Calculated properties

Al₀.₄₄La₀.₃₆Si₀.₂O₁.₆ glass was studied in a learned potential, where its density ρ equals 4.200 g/cm^3, its number density of atoms equals 70.61 atoms/nm³ and its cation coordination number (average) equals 5.206. Within HSE06, SiLaAlOxNy glass (Si:La:Al = 45:36:19, O:N = 80:20) (remark: a learned potential made the glass) is found to have a calculated electronic band gap taking tail states into account of 4.45 eV. Ge₀.₂₃Si₀.₁₇Se₀.₆ glass was studied in r2SCAN+rVV10 (remark: a learned potential made the glass), where its density ρ equals 4.019 g/cm^3, its Young's modulus equals 20.1 GPa, its mean coordination equals 2.77, its bond length averaged over all bonds equals 2.403 Å and its formation energy per atom equals -0.279 eV atom⁻¹. Zn₀.₄₈Ge₀.₃Ga₀.₁₂W₀.₁O₁.₅₆ glass was studied in r²SCAN (remark: a learned potential made the glass), where its εs equals 10.8.